Calculated properties

crystal, space group, system, theory, remark, result
Ba2F2Fe2OS2, I4/mmm, "neutral oxygen monovacancy (V_O), calculated in a cell of 36 atoms", r2SCAN meta-GGA, -, mean density of states in a window of roughly ±0.4 eV centred on EF 0.132 states/eV per atom; electron spin polarization in an energy window around EF -99.09 %; total spin magnetic moment of the cell 30 Bohr magnetons; maximum atom-resolved spin moment 3.396 Bohr magnetons
CuF3, Im-3, "Cd substituting for Cu, 1 in 8", HSE06 hybrid DFT, "doubtful: the cells may differ in a second way, such as a distortion that only some of them made, so their differences needn't come from the stated change", mean density of states in a window of roughly ±0.4 eV centred on EF 0.165 states/eV per atom